DFT results

According to SevenNet-0 (machine-learned potential), FeLiSe2 [P6_3mc, No. 186] has a formation energy of -0.60 eV/atom.

According to HSE, Sn3As2Se6 [P-31m] (remark: doubtful: it includes the strain energy of another functional's geometry) has a formation energy of -0.15 eV/atom.

According to LAK, MoCsBr6 [R-3m, No. 166] (remark: doubtful: it includes the strain energy of another functional's geometry) has a formation energy of -1.16 eV/atom.

According to r²SCAN, Cu3BiSe4 [I-42m] has a formation energy of -0.24 eV/atom.

At the RPA@r2SCAN level, Re3S4Se2 [P3m1] shows a formation energy of -0.27 eV/atom.

At the MACE-MPA-0 (machine-learned potential) level, TaCu3S3Te [R3m, No. 160] shows a formation energy of -0.54 eV/atom.

At the SevenNet-l3i5 (machine-learned potential) level, RuNiPt5Al [Pmm2] shows a formation energy of -0.28 eV/atom.

At the GGA-PBEsol level, MnMoWV [P4_2/mmc, No. 131] shows a formation energy of -0.08 eV/atom.

According to r²SCAN, NiPt2Co3Fe2 [I-4m2, No. 119] has a formation energy of -0.17 eV/atom.

According to rVV10, BiAg2LaO2Se2 [P4mm, No. 99] (remark: doubtful: it includes the strain energy of another functional's geometry) has a formation energy of -1.39 eV/atom.

At the GGA-PBEsol level, CrNiSn [F-43m] (remark: not the ground state) shows a formation energy of 0.13 eV/atom.

At the r²SCAN level, lithium uranate [Cmmm, No. 65] shows a formation energy of -2.80 eV/atom. As measured, Li2UO4 (Pnma) has a formation enthalpy of -1968.2 kJ/mol (298.15 K, weighted average of two calorimetric cycles, solution calorimetry).

According to GGA-PBEsol, Ni3PtSi2 [P-6m2, No. 187] has a formation energy of -0.52 eV/atom.

According to SevenNet-l3i5 (machine-learned potential), Sn4Pd4EuSr [P4mm, No. 99] has a formation energy of -0.73 eV/atom.

At the SevenNet-l3i5 (machine-learned potential) level, AcCsTe2 [P6_3/mmc, No. 194] shows a formation energy of -1.51 eV/atom.

At the vdW-DF2 level, Co6TaTi [Fm-3m, No. 225] shows a formation energy of -0.26 eV/atom.